First-principles data

According to ωB97M-V//r2SCAN+rVV10, SiH(NMe2)3 adsorbed on hydroxylated bixbyite Y2O3(111), with 3.1 bridging OH per nm² (coverage 0.52 × 10¹⁴ cm⁻², molecular state) (remark: not checked against measurements) has an adsorption energy (negative if bound) of -1.36 eV.
According to HSE06 on r2SCAN geometries, an H atom (neighbours Zn at 1.72 Å (which has 3 O), In at 1.91 Å (4 O); nearest O at 2.51 and 2.58 Å) at an O vacancy holding one H (charge -1; as H on metal; the missing O was bonded to 3 In and 1 Zn; nearest metals In at 2.1 Å, Zn at 2.3 Å, In at 2.5 Å, In at 2.8 Å and Ga at 3.0 Å) in amorphous InGaZnO$_4$ (remark: such values missed their lab check, which had only other elements; a learned potential made the glass; it may ionize in a larger cell; metals trap two of the electrons, and in HSE06 such forms are almost never as stable as charge +1; includes a lasting rearrangement of the glass) has a quadrupole coupling C_Q of ²H of 0.049 MHz and a field-gradient asymmetry η of 0.55.
According to r2SCAN ΔSCF on r2SCAN+rVV10 geometries, an F atom (bonded to C; F-C 1.35 Å; one of 3 alike) of gaseous hexafluoroacetylacetone (enol) (Hhfac) (in the isolated-molecule limit) has a core-level F 1s binding energy (from the vacuum level, calibrated to one measured line) of 694.42 eV, a core-level F 1s binding-energy shift (relative to F bonded to H in gaseous HF) of 0.11 eV, an initial-state part of the F 1s shift (relative to F bonded to H in gaseous HF) of 1.73 eV and a final-state (screening) part of the F 1s shift (relative to F bonded to H in gaseous HF) of -1.62 eV.
According to r2SCAN+rVV10, the reaction 1/2 Cl2(g) → Cl(surface) on initially bare Cu(100), after adsorbing 7.9 Cl per nm² (1.01 nm² cell) (remark: this method missed its lab check) has a mean reaction energy (from zero up to this coverage) of -2.42 eV and a mean reaction energy (from 3.9 per nm² up to this coverage) of -2.35 eV.
According to HSE06 ΔSCF on r2SCAN+rVV10 geometries, a surface Si atom (bonded to 3 N, and to N of the adsorbate; 1.3 Å below the adsorbate-free surface's top heavy atom) beside intact adsorbed Zr(NMe2)4 on a-Si$_3$N$_4$ surface at coverages of 4.3 nm⁻² for NH$_2$ and 4.3 nm⁻² for NH (adsorbed at a surface density of 0.86 × 10¹⁴ per cm²) (remark: its lab check passed, but had no case like this; one small patch, and a learned potential made the glass; the surface is metastable, as it has a lower form; partly dissociated, with a bond stretched by over 18%; a bond of the surface opens) has a core-level Si 2p3/2 binding energy (from the vacuum level of the adsorbate-free surface, calibrated to one measured line) of 106.02 eV and a core-level Si 2p3/2 binding-energy shift (relative to the substrate's own line) of 0.75 eV.
At the r2SCAN meta-GGA level, a Ta dopant on a Ti site ($\mathrm{Ta_{Ti}}$) in C54 TiSi$_2$ (remark: not checked against measurements) shows a lowest principal value of the elastic dipole (positive if it expands the crystal) of 0.7 eV, a middle principal value of the elastic dipole (positive if it expands the crystal) of 0.9 eV and a highest principal value of the elastic dipole (positive if it expands the crystal) of 1.5 eV.
At the r2SCAN meta-GGA level, interfacial Zn in the Ru(0001)/Ti-TiN(111) coincidence interface (Ti-terminated TiN) (Γ = 1/1.01 atoms/nm², 16:13 interface supercell, twisted by 13.9°, TiN lattice strained 0.3% and 0.3%) (remark: this method missed its lab check; an idealized interface, with no sites tried inside the TiN; the conductor would break within itself first) shows a Rice-Wang change in the work of separation per solute atom (negative if embrittling) (solute on the Ru fracture surface) of -0.73 eV and a change in the work of separation per area (solute on the Ru fracture surface) of -0.12 J/m².
According to ωB97M-V//ωB97X-D3(BJ), gaseous CF3CH=CHF (name: (E)-1,3,3,3-tetrafluoropropene) has a change in the cation's energy on relaxing from the neutral's geometry of -0.42 eV.
At the scalar-relativistic ωB97M-V level, an isolated pair of neutral Ar and W atoms (lowest electronic state found, relative to the separate atoms) (remark: not checked against measurements; lacks spin-orbit coupling, which matters here) shows an interaction energy (2.8 Å apart) of 0.263 eV, an interaction energy (3 Å apart) of 0.160 eV and an interaction energy (3.25 Å apart) of 0.092 eV.
According to HSE06 hybrid DFT, wurtzite AlN doped with 16.7% La on the cation sites (unstressed single-domain crystal, disorder represented by a single Al$_{40}$La$_8$N$_{48}$ quasirandom cell) (remark: not checked against measurements) has an elastic constant C11 of 289 GPa, an elastic constant C12 of 131 GPa, an elastic constant C13 of 105 GPa, an elastic constant C33 of 306 GPa and an elastic constant C44 of 81 GPa.
According to HSE06 on r2SCAN geometries, substitutional In solute on the Cd site at a coherent (111) twin boundary in CdTe [F$\bar{4}$3m, no. 216] (rotation twin, q = +1) (remark: not checked against measurements) has a segregation energy (on the site nearest the fault plane, negative if bound, from the side of the polar fault on which the guest's energy is lower) of 0.007 eV and a segregation energy (on the lowest site near the fault, negative if bound, from the side of the polar fault on which the guest's energy is lower) of 0.000 eV.
According to ωB97M(2)//PBE0-D3(BJ), the gas-phase reaction InH3 + HF → InH2F + H2 (remark: not checked against measurements; the barrier from the reactants' complex may be much higher) has an activation enthalpy at 298 K (one step, from separated reactants) of 13.1 kJ/mol.
At the r2SCAN+rVV10 level, polar orthorhombic ZrO$_2$ (space group Pca2_1) with 9.38% of the cations replaced by Sc and 9.38% by V (no applied stress, random alloy modelled by one Zr$_{26}$Sc$_3$V$_3$O$_{64}$ SQS, single-domain, axis convention: 1 the longest axis, 3 parallel to P on the fluorite-referenced branch) (remark: not checked against measurements; functionals disagree widely) shows a piezoelectric constant e33 of -0.89 C/m².
According to TASK, Mo$_2$CoB$_2$ [Immm, no. 71] (remark: not checked against measurements) has a product ρλ of resistivity and mean free path (constant mean free path, along a) of 10.2 ×10⁻¹⁶ Ω m², a product ρλ of resistivity and mean free path (constant mean free path, along b) of 8.79 ×10⁻¹⁶ Ω m², a product ρλ of resistivity and mean free path (constant mean free path, along c) of 13.8 ×10⁻¹⁶ Ω m² and a product ρλ of resistivity and mean free path (constant mean free path, averaged over directions) of 10.5 ×10⁻¹⁶ Ω m².
According to r2SCAN+rVV10//rev-vdW-DF2, the reaction Al(N(CH3)2)(dmap)* → Al(dmap)* + N(CH3)2* on Al/Ni-terminated NiAl(110) (dmap: 1-dimethylamino-2-propoxide) (remark: this method puts whole depositions too far uphill) has a reaction energy (each species adsorbed separately) of 0.97 eV.
According to a collision-limit estimate on CCSD(T)//PBE0-D3(BJ) with Lindemann falloff, the gas-phase reaction cyclo[CH(CH3)CH2CH2CH2CH2] → cyclo[C(CH3)CH2CH2CH2CH2] + H (remark: not checked against measurements) has a log10 of an upper bound on the rate constant in s⁻¹ (300 °C, in 100 Pa of N2) of -18.6.